First-principles data

BiCs2SbTe4 (space group C2/m, no. 12); PET-MAD-S 1.6 (machine-learned potential) (remark: without LO-TO splitting); highest optical phonon frequency at Γ 129 1/cm